compound & space group & method & linear birefringence & refractive index & lab value \\
\hline
TeSeO4 & P21 & r2SCAN, of the electrons alone, at long wavelengths & 0.259 & 2.217 & - \\
NaAlSeS & Pna2$_{1}$ & r2SCAN, of the electrons alone, at long wavelengths & 0.052 & 1.996 & - \\
CsBrO$_{3}$ & R3m & HSE06, of the electrons alone, at long wavelengths & 0.112 & 1.581 & refractive index 1.608 (hexagonal, at 589 nm, in the basal plane) \\
Ca$_{2}$CuAlC$_{2}$ & Ibam & r2SCAN, of the electrons alone, at long wavelengths & 0.629 & 3.560 & - \\
BaPb2I6 & P-31m & r2SCAN, of the electrons alone & 0.211 & 2.148 & - \\
BeF2 & P41212 & r2SCAN, of the electrons alone, at long wavelengths & 0.004 & 1.341 & BeF2 (amorphous): refractive index 1.275 (visible light, printed wavelength doubtful) \\
Cs2BeSiS4 & C2 & r2SCAN, of the electrons alone, at long wavelengths & 0.164 & 1.866 & - \\
K2TlCl3 & Cmmm & r2SCAN, of the electrons alone, at long wavelengths & 0.057 & 1.825 & - \\
RbAgSb$_{2}$Te$_{4}$ & R$\bar{3}$m & r2SCAN, of the electrons alone & 1.723 & 4.280 & - \\
Be(BF4)F & I212121 & r2SCAN, of the electrons alone, at long wavelengths & 0.001 & 1.293 & - \\
LiBeBr$_{3}$ & C2/m & r2SCAN, of the electrons alone, at long wavelengths & 0.031 & 1.819 & - \\
La$_{2}$SiO$_{4}$I$_{2}$ & P2$_{1}$/c & r2SCAN, of the electrons alone, at long wavelengths & 0.091 & 1.965 & - \\